First-principles data

Na6S5O in P3 (+1% uniaxial strain along [1-100]) was studied in DFT (PBEsol), where its lattice constant a equals 7.539 Å, its lattice constant c equals 5.299 Å, its density equals 2.015 g/cm³, its mean distance to the nearest neighbour equals 2.267 Å, its shortest distance from O to its first shell of neighbours equals 1.718 Å and its longest distance from O to its first shell of neighbours equals 1.718 Å. Within CHGNet 0.3.0 (machine-learned potential), M'-YTaO4 in P2/c (remark: without LO-TO splitting) is found to have a highest zone-center phonon of 797 cm-1. As measured, YTaO4 (P2/c) has a highest zone-centre phonon of 818 cm⁻¹ (M' (modified monoclinic), powder, Raman-active modes only, Raman spectroscopy). Within PBE0@PBE, Si2GeO6 in C222 (-1% uniaxial strain along [100]) is found to have a theoretical band gap of 7.32 eV. Within PW91, a 2D sheet of GeSn3O4 is found to have an electron affinity of 2.77 eV. RbPbI2Br in Pmmm (at 3 GPa) was studied in DFT (r2SCAN), where its hole mass (harmonic mean over directions) equals 0.320 m_e. Within PET-OMat-S (machine-learned potential), RbFeTe2 in C2/c is found to have a volume of 35.7 Å³/atom. A 2D sheet of Ge4S5Se3 (on the lattice of Sn4S5Se3) was studied in hybrid DFT (HSE06), where its theoretical smallest direct gap equals 1.136 eV. Within BLYP, FeCoZnSi in F-43m (at 9 GPa) is found to have a density of states at the Fermi level of 1.312 states/eV per atom, a mean Fermi velocity of 2.147 10⁵ m/s, a spin polarisation near the Fermi level of -68.25 % and a largest spin moment on one atom of 2.353 μB.